{"compound": "RuO2 (ruthenium dioxide)", "space_group": "No. 136", "system": "C trapped at a vacancy of O", "method": "PBEsol on rescaled r²SCAN geometries", "remark": "not checked against measurements; run without spin, though r2SCAN would give the crystal moments", "log10 of the vacancy concentration per host atom required to trap 50% of the C at 100 °C": -42.6, "log10 of the vacancy concentration per host atom required to trap 50% of the C at 400 °C": -23.8, "log10 of the vacancy concentration per host atom required to trap 50% of the C at 800 °C": -15.1}
{"compound": "ZrB2 (zirconium diboride)", "space_group": "No. 191", "system": "C trapped at a vacancy of B", "method": "r2SCAN meta-GGA", "remark": "not checked against measurements", "log10 of the vacancy concentration per host atom required to trap 50% of the C at 100 °C": -80.5, "log10 of the vacancy concentration per host atom required to trap 50% of the C at 400 °C": -44.7, "log10 of the vacancy concentration per host atom required to trap 50% of the C at 800 °C": -28.2}